* Hf3Al3C5 [P6_3/mmc], r²SCAN geometry: LAK ρ₀λ product along a (constant mean free path approximation) 22.3 ×10⁻¹⁶ Ω m², ρλ along the c axis at constant λ 1690 ×10⁻¹⁶ Ω m², ratio λ/⟨σ⟩ of mean free path to direction-averaged conductivity (constant λ) 33.2 ×10⁻¹⁶ Ω m²
* methylated amorphous SiO2 (a model of SiOCH), with 2.8 Si-CH3 and 1.4 OH per nm², carrying the product of O-H* + Ru(cymene)(chd) → O-Ru(cymene)(chd·H)*, reaction Ru(cymene)(chd·H)* + H2 → RuH(cymene)(chd·H)* + H* (with that H on an atom that held the fragment), lateral cell area: 1.45 nm²: optB88-vdW//r²SCAN+rVV10 (remark: not checked against measurements; a lower path may exist; one patch of a glass that a learned potential made; the slab may have a lower form) activation barrier from the adsorbed state 1.01 eV, apparent barrier (transition state vs. separated reactants) 0.90 eV
* A15 Mo3Si: RPBE (remark: not checked against measurements) specific Sharvin conductance, (001) plane 0.785 ×10¹⁵ S/m², specific Sharvin conductance, (110) plane 0.751 ×10¹⁵ S/m², specific Sharvin conductance, (111) plane 0.750 ×10¹⁵ S/m², orientation-averaged ballistic conductance per unit area 0.764 ×10¹⁵ S/m²
* amorphous 5:1:6 indium-gallium-zinc oxide, Zn atom (bonded to 5 O; 2.47 Å from the defect) at an O vacancy holding two H (charge +2; as one H on metal and a hydroxyl; the missing O was bonded to 2 In and 1 Ga; nearest metals Ga at 1.7 Å, In at 2.1 Å, Zn at 3.2 Å, In at 3.3 Å and Zn at 3.4 Å): r2SCAN (remark: such values missed their lab check; a learned potential made the glass) C_Q (e²qQ/h) of ⁶⁷Zn -21.9 MHz, EFG asymmetry parameter η 0.43
* amorphous InGaZnO4 of low density (4.75 g/cm³), O atom (bonded to 1 In and 2 Ga; 3.30 Å from the defect) at interstitial H (charge -1; as H on metal; nearest metals In at 1.8 Å, Ga at 2.8 Å, In at 3.1 Å, In at 3.1 Å and Zn at 3.2 Å): LAK on r²SCAN geometries (remark: such values missed their lab check; a learned potential made the glass; usually not the lowest form at this charge) C_Q(¹⁷O) 4.66 MHz
* substitutional Cu on the Al site at the Σ3 (111)[1-10] symmetric tilt grain boundary of CsCl-type NiAl, substituted for Al where the boundary is most open, one solute atom per 0.57 nm² of grain boundary: r2SCAN (remark: not checked against measurements) E_seg vs. substitutional solute in bulk NiAl (E_seg < 0: segregation favored) 0.16 eV
* dissociation of adsorbed Al(CH3CH(CH2)CH3)2Cl into adsorbed Al(CH3CH(CH2)CH3)2 and Cl on Al-terminated Al3Ti(110): optB88-vdW//rev-vdW-DF2 (remark: this method puts whole depositions too far uphill) reaction energy with each species adsorbed separately 0.07 eV
* the gas-phase reaction SiMe3Cl → SiMe3 + Cl: a collision-limit estimate on r²SCAN-D4//PBE0-D3(BJ) (remark: not checked against measurements) upper-bound log10 k(p→∞) at 200 °C, with k in s⁻¹ -35.9, upper-bound log10 k(p→∞) at 300 °C, with k in s⁻¹ -26.7, upper-bound log10 k(p→∞) at 400 °C, with k in s⁻¹ -20.2
* Nb_Mo–H_ad defect pair in a free-standing trigonal-prismatic (2H) MoTe2 monolayer: rev-vdW-DF2 (remark: the same atoms are lower as another defect; such values missed their lab check) acceptor level (-/0) above Ev 1.42 eV, acceptor level (-/0) below Ec -0.31 eV, (0/-1) charge transition level relative to the vacuum level -3.66 eV
* wurtzite-structure Al0.75Sc0.25N with 8.33% of its cation sites occupied by In, zero stress, one Al32Sc12In4N48 special quasirandom structure (SQS), single-domain: LDA (remark: the same calculation in r2SCAN+rVV10 missed its lab check) d33 piezoelectric coefficient 16.5 pm/V, d31 piezoelectric coefficient -6.3 pm/V, d15 piezoelectric coefficient -3.5 pm/V, substrate-clamped piezoelectric response d33,f along c 9.45 pm/V
* LuPt2Si2 [I4/mmm]: RPBE (remark: not checked against measurements; the lattice has imaginary phonons at 295 K in one or more functionals) AFS (sum of spin-up and spin-down) 26.9 Å⁻², average Fermi velocity 5.89 ×10⁵ m/s, Fermi-level DOS per atom 0.577 states/(eV atom)
* [TeCl5]⁻ in aqueous solution, five-coordinate, distorted square pyramid, S = 0: B3LYP-D4/C-PCM with no outer waters zero-point vibrational energy 12.1 kJ mol⁻¹, number of atoms coordinated to Te 5
* gas-phase reaction Al(EtCp)(CH3)2 → Al(CH3)3 + cyclo[C(CH2)CHCHCHCH]: transition-state theory on ωB97M(2)//PBE0-D3(BJ) with Lindemann falloff (remark: the same calculation in ωB97M-V missed its lab check on main-group rates; a bond opens before this saddle, over an unknown barrier) log10 of the upper limit to the rate constant in s⁻¹ at 300 °C in 100 Pa of N2 -5.5
* aluminum cluster (n = 4) on a bare TiN(100) substrate, most stable configuration found, no reaction with the surface: r²SCAN+rVV10 (remark: this method missed its lab check) energy per atom to break the cluster up completely into isolated adatoms on the surface 0.60 eV, binding energy of one atom to the rest of the adsorbed cluster, relative to an isolated adatom (positive if bound) 1.04 eV, E_form per atom (vs. bulk metal) 0.29 eV, Eb = (E_slab + n E_atom − E_cluster/slab)/n 3.45 eV, binding energy relative to separate adsorbed clusters of 2 and 2 atoms (positive if bound) 0.79 eV
* oxygen vacancy in amorphous In–Ga–Zn–O (In:Ga:Zn = 1:1:4), realization no. 1 of the 156-atom cell: HISS (remark: a learned potential made the glass; not checked against measurements) (+2/0) charge transition level below the conduction band minimum, between the most stable site of each charge state 0.18 eV
* β-Ga2O3, Li–Cl defect pair (Li_Ga–Cl_O), lowest-energy configuration for each charge state: DD-r²SCAN (remark: the supercell may bias an open shell's anisotropy; not checked against measurements) strain derivative of the formation energy in charge state 0 under tensile biaxial strain in the (001) plane -162 meV/%, slope of defect formation energy vs. axial tensile strain, uniaxial stress in the [100] direction, q = 0 -46 meV/%
* Si(100)-(2×1) slab fully F-capped at the dimers, one F per dimer atom, etch step (*Si)2(*SiF)Si• + SF6(g) → (*Si)2(*SiF)SiF + SF5(g) (the dangling bond taking F from SF6), lateral cell area of 1.18 nm²: transition-state theory on r²SCAN+rVV10 (remark: this method missed its lab check on barriers; semilocal DFT tends to lower or remove radicals' barriers) base-10 logarithm of the forward rate per unoccupied site in s⁻¹, from the gas at 1 Torr, 25 °C -0.8, base-10 logarithm of the forward rate per unoccupied site in s⁻¹, from the gas at 1 Torr, 250 °C 1.1, base-10 logarithm of the forward rate per unoccupied site in s⁻¹, from the gas at 1 Torr, 600 °C 2.3, log10 of the rate constant (s⁻¹) from the adsorbed state at 25 °C 5.1, log10 of the rate constant (s⁻¹) from the adsorbed state at 250 °C 8.8, log10 of the rate constant (s⁻¹) from the adsorbed state at 600 °C 10.7
* gas-phase ion-pair formation e⁻ + Al(NEt2)2 → Al(NEt2)⁺ + NEt2⁻ + e⁻: r²SCAN-D4//ωB97X-D3(BJ) (remark: not checked against measurements) thermochemical threshold at 0 K 8.76 eV
* HfSiO4 [I41/amd], B on Si's site, charge -1, atom: O with 1 B at 1.51 Å and 2 Hf at 2.11 to 2.19 Å, 1.5 Å from the defect: PBEsol ΔSCF on r²SCAN geometries (remark: such values missed their lab check) O 1s BE shift vs. pristine crystal -1.01 eV
* gaseous [SnCl4]2: PBE0-D3(BJ) d_Sn-Cl (central atom-ligand bond) 2.290 Å, q_IAO of the central Sn 1.29 e, Bader partial charge on the Sn centre 2.08 e, separation of the two central atoms 4.870 Å
* charge-compensated Y-doped tetragonal HfO2 (P42/nmc) with Y on 12.5% of cation sites and vacancies on 3.12% of O sites, zero external stress, random alloy modelled by one Hf28Y4O62 SQS: r²SCAN+rVV10 (remark: the tetragonal cell is distorted, and is tetragonal only on average) Bader charge of Y (average) 2.26 e, Bader charge of Hf (average) 2.73 e, Bader charge of O (average) -1.38 e
* hydrogenated a-SiCN containing 39 atom % H (Si36N22C28H54 supercell), reaction Si-C + CH3OH → Si-OCH3 + H-C of one molecule with one Si-C bond, scissile bond of 1.92 Å chosen to give a low-energy transition structure, attacked Si center bearing 2 N and 2 C, departing C bearing 1 H and 3 Si, angled 93°, 102° and 146° from that bond: r²SCAN+rVV10 (remark: the glass is a bond-switching model) ΔE_ZPE (free gas + empty glass → pre-reactive complex) 0.02 eV, zero-point correction to ETS, with the free gas and the empty glass as reference -0.08 eV, zero-point vibrational energy correction to the reaction energy (isolated molecule and bare glass as reactants) 0.08 eV
* gas-phase dissociation ZnEt(SiMe3) → ZnEt + SiMe3: PBE0-D3(BJ)//ωB97X-D3(BJ) (remark: not checked against measurements) BDE(0 K) 2.71 eV
* amorphous gallium-zinc oxide (1:1 Ga:Zn), O atom (bonded to 2 Ga and 1 Zn; 2.71 Å from the defect) at an O vacancy holding one H (charge +1; as H on metal; the missing O was bonded to 2 Ga and 2 Zn; nearest metals Zn at 1.6 Å, Zn at 1.9 Å, Ga at 3.1 Å, Zn at 3.1 Å and Ga at 3.2 Å): r2SCAN (remark: not checked against measurements; a learned potential made the glass; includes a lasting rearrangement of the glass; without the cell's charged background, about 0.2 eV higher per unit of positive charge; with the core hole its sign may differ) initial-state chemical shift of the O 1s binding energy from its mean in the defect-free film -0.03 eV, defect-induced initial-state shift in the O 1s binding energy of the same atom 0.19 eV